{"compound": "NiBiF5", "space_group": "C2/c", "system": "Cl substituting for F (Cl(F)) (site 1 of 3), 1 out of 20", "method": "PBEsol", "remark": "not the ground state", "ΔE_sub [eV]": 2.03}
{"compound": "MgZn5Se4Te2", "space_group": "P31m", "system": "As substituting for Se (As(Se)) (site 1 of 2), 1 out of 12", "method": "MACE-MPA-0 (machine-learned potential)", "ΔE_sub [eV]": 1.59}
{"compound": "Sc12ZnIn3", "space_group": "P4/mmm", "system": "Pb substituting for In (Pb(In)) (site 2 of 2), 1 out of 6", "method": "r2SCAN", "ΔE_sub [eV]": 0.02}
{"compound": "NaBS2", "space_group": "R-3c", "system": "Se substituting for S (Se(S)) (2-fold site), 1 out of 24", "method": "SevenNet-l3i5 (machine-learned potential)", "ΔE_sub [eV]": 0.72}
{"compound": "MgZrCo4", "space_group": "F-43m", "system": "In substituting for Mg (In(Mg)), 1 out of 4", "method": "r2SCAN", "ΔE_sub [eV]": -0.18}
{"compound": "Au4In7Bi", "space_group": "P-43m", "system": "Zn substituting for In (Zn(In)) (site 1 of 3), 1 out of 14", "method": "r2SCAN", "ΔE_sub [eV]": 0.36}
{"compound": "Sc4BiS2", "space_group": "P21/m", "system": "As substituting for Bi (As(Bi)), 1 out of 4", "method": "LDA", "remark": "doubtful: it includes the strain energy of another functional's geometry", "ΔE_sub [eV]": -1.07}
{"compound": "TaPdCu4", "space_group": "F-43m", "system": "Pt substituting for Pd, 1 in 4", "method": "TM", "remark": "doubtful: the cell isn't fully relaxed", "ΔE_sub [eV]": -0.51}